Simulation summary

r2SCAN+rVV10 run on CsCl-type iron monosilicide, gallium at the silicon position, 1/16 substitution finished: substitution energy = 0.49 eV
DFT (LDA) run on tetragonal AuAg15In4 (P4/mmm, tetragonal), gallium at the indium position (site 2 of 2), 1/8 substitution (remark: doubtful: it includes the strain energy of another functional's geometry) finished: substitution energy = 0.21 eV
DFT-PBEsol run on Ti2AlC MAX phase (P63/mmc), W substituting for Ti, 1 in 16 finished: substitution energy = 0.61 eV
DFT-HSE06 run on M-yttrium niobate, silver at the niobium position, 1/4 substitution finished: substitution energy = 14.35 eV
PET-OMAD-S (machine-learned potential) run on hexagonal GeSi2 (P6_3/mmc, hexagonal), antimony at the germanium position, 1/12 substitution finished: substitution energy = 0.81 eV
PET-OMat-S (machine-learned potential) run on MgHgTe2 (Pmn21), Cd substituting for Hg, 1 in 8 finished: substitution energy = -0.63 eV
DFT-r2SCAN run on monoclinic HfGe3Si2N8 (C2/m, monoclinic), arsenic at the nitrogen position (next to 1 Ge, 1 Hf and 2 Si), 1/16 substitution (remark: doubtful) finished: substitution energy = 3.89 eV
MACE-MPA-0 (machine-learned potential) run on tetragonal LaMn2BSi2 (P4/mmm, tetragonal), tin at the silicon position, 1/8 substitution finished: substitution energy = 1.04 eV